orthorhombic Ag2MnSiSe4 [Pmn21, No. 31] / r2SCAN+rVV10 / cell volume per atom 24 Å³/atom
tetragonal Y2ThGeON4 [I4/mcm, No. 140] / r2SCAN / cell volume per atom 13 Å³/atom
monoclinic Cu12Cd6Ge5PoTe24 [C2, No. 5] / HSEsol / cell volume per atom 28 Å³/atom
monoclinic HfW2O8 [C2/c, No. 15] / r2SCAN / cell volume per atom 13 Å³/atom
AuInO2 [R-3m] / r2SCAN / cell volume per atom 15 Å³/atom
orthorhombic RaHfS3 [Pnma, No. 62] / r2SCAN+rVV10 / cell volume per atom 25 Å³/atom
triclinic PbSbF7 [P-1, No. 2] / r2SCAN / cell volume per atom 14 Å³/atom
rhombohedral ScZr2N2 [R-3m, No. 166] / r2SCAN+rVV10 / cell volume per atom 14 Å³/atom